Computed values

| crystal | space group | system | functional | mean nuclear magnetic shielding of cadmium-113 [ppm] | range of ¹¹³Cd NMR shieldings across sites [ppm] |
|---|---|---|---|---|---|
| AgCdF3 | Pnma | element: Cd | r²SCAN-L | 3972 | 0 |